First-principles data

| Crystal | Space group | Case | Theory | Result |
|---|---|---|---|---|
| InB3N2P2 | Pmm2 | +3% biaxial strain in the (010) plane, other dimensions held | GW (G₀W₀@HSE06) | optical absorption threshold at 10 per micron 1.254 eV; reflectance (589 nm) 32.99 %; real part of the complex refractive index at 589 nm 3.133; absorption index k at 589 nm 1.273; real part of the complex refractive index at 193 nm 2.158; absorption index k at 193 nm 0.705 |
| Sc2VAsO8 | Amm2 | +2.25% biaxial strain in the (001) plane, other dimensions held | HSE06 | optical absorption threshold at 10 per micron 5.460 eV; reflectance (589 nm) 9.385 %; real part of the complex refractive index at 589 nm 1.883; absorption index k at 589 nm 0.000; real part of the complex refractive index at 193 nm 2.036; absorption index k at 193 nm 0.552 |
| MgCoGaO4 | Imma | - | r2SCAN | optical absorption threshold at 10 per micron 2.940 eV; reflectance (589 nm) 18.10 %; real part of the complex refractive index at 589 nm 2.455; absorption index k at 589 nm 0.233; real part of the complex refractive index at 193 nm 1.267; absorption index k at 193 nm 1.174 |
| MgZnC | P-43m | - | r2SCAN | optical absorption threshold at 10 per micron 2.623 eV; reflectance (589 nm) 29.35 %; real part of the complex refractive index at 589 nm 3.339; absorption index k at 589 nm 0.279; real part of the complex refractive index at 193 nm 2.367; absorption index k at 193 nm 2.337 |
| Sr2YRuO6 | C2/m | - | r2SCAN | optical absorption threshold at 10 per micron 2.306 eV; reflectance (589 nm) 23.14 %; real part of the complex refractive index at 589 nm 2.849; absorption index k at 589 nm 0.110; real part of the complex refractive index at 193 nm 2.165; absorption index k at 193 nm 0.939 |
| K6OSe2 | P-3m1 | +4.5% shear strain between [1-100] and [0001] | PBEsol | optical absorption threshold at 10 per micron 2.954 eV; reflectance (589 nm) 14.70 %; real part of the complex refractive index at 589 nm 2.236; absorption index k at 589 nm 0.115; real part of the complex refractive index at 193 nm 1.144; absorption index k at 193 nm 1.288 |
| Lu2Pt2O7 | Fd-3m | - | PBEsol | optical absorption threshold at 10 per micron 2.881 eV; reflectance (589 nm) 26.67 %; real part of the complex refractive index at 589 nm 3.135; absorption index k at 589 nm 0.059; real part of the complex refractive index at 193 nm 1.887 |
| Ge2TeS3 | C2 | +1% uniaxial strain along [010], other dimensions held | HSE06 | optical absorption threshold at 10 per micron 3.197 eV; reflectance (589 nm) 19.55 %; real part of the complex refractive index at 589 nm 2.585; absorption index k at 589 nm 0.000; real part of the complex refractive index at 193 nm 2.038; absorption index k at 193 nm 1.733 |